3C-SiC, Ga substitutional on Si, charge state -1, free-carrier scattering neglected, defect concentration 1 × 10²⁰ cm⁻³, T = 300 K, RTA
functional: r2SCAN + T-matrix and Boltzmann transport
remark: this method missed its lab check on dopants that give free carriers; the defect's scattering is probably a little low; may not be converged in the phonon mesh
phonon frequency at 50% thermal conductivity accumulation: 2.6 THz
MFP at the 50% point of the phonon thermal conductivity accumulation function: 1900 nm

cubic Ru (space group Fm-3m), 1/2[1-10](110) slip
functional: r2SCAN
remark: not checked against measurements
unstable stacking-fault energy, relaxed only along the normal: 1436 mJ/m²
normalised shear displacement at the peak of the γ-line, out-of-plane relaxation only: 0.5
peak restoring shear stress from the GSFE curve, normal-only relaxation: 18.60 GPa

scission of a ring bond in cyclo[C(CHC)CHCHCHCH]*, yielding CHCHCHC(CH)CHC*, on Rh(111)
functional: harmonic transition-state theory on rev-vdW-DF2
remark: this method missed its lab check on barriers
log10 k<sub>fwd</sub> (s⁻¹) at 200 °C: 0.9
log10 k<sub>fwd</sub> (s⁻¹) at 300 °C: 3.0
log10 k<sub>fwd</sub> (s⁻¹) at 400 °C: 4.5
log10 k<sub>r</sub> (s⁻¹) for the reverse reaction at 300 °C: 7.6

reaction Ir(EtCp)(chd)* → Ir(cyclo[C(CHCH3)CHCHCHCH])(chd)* + H* on Ir(211), chd: 1,3-cyclohexadiene
functional: RPBE//rev-vdW-DF2
remark: the saddle is mainly another motion than the bond's breaking
activation energy from the adsorbed reactant: 0.40 eV
saddle-point energy with respect to the gaseous reactant: -1.51 eV

elementary step CH<sub>3</sub>OH* → CH<sub>3</sub>O* + H* over the silicon-terminated (021) facet of C49-phase TiSi<sub>2</sub> (axis convention a < c < b)
functional: rev-vdW-DF2
remark: this method missed its lab check
activation energy from the adsorbed reactant: 0.35 eV
saddle-point energy with respect to the gaseous reactant: -0.16 eV

reaction Sc(acac)3(g) + 6 AlH3(N(CH3)3)(g) → Al3Sc(s) + 3 AlH2(acac)(g) + 6 N(CH3)3(g) + 6 H2(g), acac: acetylacetonate
functional: r2SCAN+rVV10//rev-vdW-DF2
remark: this method missed its lab check, putting depositions too far uphill
ΔE<sub>elec</sub> of reaction: 1.13 eV
ΔG at 200 °C with each gas at 1 bar: -4.14 eV
ΔG at 300 °C with each gas at 1 bar: -5.15 eV
ΔG at 400 °C with each gas at 1 bar: -6.16 eV

decomposition NH<sub>2</sub>* → NH* + H* over MnP-structured RhSi (011), Si termination, axes b < a < c
functional: harmonic transition-state theory on optB88-vdW//rev-vdW-DF2
remark: the same calculation in rev-vdW-DF2 missed its lab check on barriers
log10 k<sub>fwd</sub> (s⁻¹) at 200 °C: -5.8
log10 k<sub>fwd</sub> (s⁻¹) at 300 °C: -2.6
log10 k<sub>fwd</sub> (s⁻¹) at 400 °C: -0.4
log10 of the reverse rate coefficient in s⁻¹ per surface site at 300 °C, for unit coverages of the reacting species: 8.1

amorphous phase of In-Ga-Zn-O with 1:3:2 cation stoichiometry, Ga atom (bonded to 4 O; 3.98 Å from the defect) at an O vacancy holding two H (charge +2; as one H on metal and a hydroxyl; the missing O was bonded to 2 Ga and 1 Zn; nearest metals Ga at 1.7 Å, Zn at 1.9 Å, Ga at 2.5 Å, Ga at 3.1 Å and In at 3.5 Å)
functional: LAK on r2SCAN geometries
remark: such values missed their lab check; a learned potential made the glass
⁷¹Ga C_Q: 9.4 MHz

gas-phase dipolar dissociation e⁻ + AsO → As⁺ + O⁻ + e⁻
functional: ωB97M-V//ωB97X-D3(BJ)
remark: not checked against measurements; an atom's spin-orbit lowering may be too small
reaction threshold energy from thermochemistry at 0 K: 13.00 eV

c-ZrO<sub>2</sub> (111) slab in vacuum (Fm-3m, 5 cation layers), adsorbate density 2 H<sub>2</sub>O/45 Å² on each face
functional: PBEsol on r2SCAN+rVV10 geometries
remark: not checked against measurements; the film left that phase as it relaxed, and what it became depends on the search
surface excess energy per unit area relative to the parent crystal and gaseous H<sub>2</sub>O at 0 K, averaged over both sides: 0.034 J m-2
energy measured from the monoclinic (P21/c) bulk and a reservoir of free H<sub>2</sub>O at 0 K: 152.9 meV per cation

the gas-phase dissociation CH2OMe → OCH3 + CH2, parent molecule: methoxymethyl radical
functional: PBE0-D3(BJ)//ωB97X-D3(BJ)
remark: not checked against measurements
bond dissociation energy (BDE) at 0 K: 4.07 eV

SiHMe3 adsorbed on Ge(100)-(2×1), with one H on each dimer atom, coverage 0.78 per nm², intact
functional: RPBE-D3//r2SCAN+rVV10
remark: not checked against measurements
adsorbate binding energy E<sub>b</sub> (more negative = stronger binding): -0.32 eV

freestanding 1T-PtS<sub>2</sub> monolayer with one Ti adatom
functional: r2SCAN+rVV10 with spin–orbit coupling
remark: the same atoms are lower as another defect; such values missed their lab check
(+2/0) charge transition level above the VBM: -0.10 eV
(+2/0) charge transition level below the CBM: 2.12 eV
ε(+2/0) − E<sub>vac</sub>: -6.70 eV

I⁺ fragment ion production via e⁻ + InClI<sub>2</sub> → InClI + I⁺ + 2e⁻ in the gas phase
functional: ωB97M-V//ωB97X-D3(BJ)
remark: not checked against measurements
reaction threshold energy from thermochemistry at 0 K: 12.85 eV

first intermediate in the aqueous cleavage of the Hf-O bond of Hf(OH)3-OTi(OH)3 (a cluster model of doped or mixed HfO2) by HCl, 3 further explicit waters, etchant at 1 mol/L, its parts already together, a path on which the metal first binds the new group; at this point: with the bond whole and a new group other than water on the metal
functional: B3LYP-D4/C-PCM
hafnium–oxygen separation along the bond to the leaving group: 2.040 Å
Hf–Cl bond distance (new bond): 2.545 Å
angle between the newly bound group and the leaving group at the reaction center: 161 degrees

the reaction CH3NC(CH3)NCH* → CH3NC(CH3)NC* + H* on Cu(111)
functional: harmonic transition-state theory on rev-vdW-DF2
remark: this method missed its lab check on barriers
log10 k<sub>fwd</sub> (s⁻¹) at 200 °C: 5.0
log10 k<sub>fwd</sub> (s⁻¹) at 300 °C: 6.5
log10 k<sub>fwd</sub> (s⁻¹) at 400 °C: 7.6
log10 of the reverse rate coefficient in s⁻¹ per surface site at 300 °C, for unit coverages of the reacting species: 6.7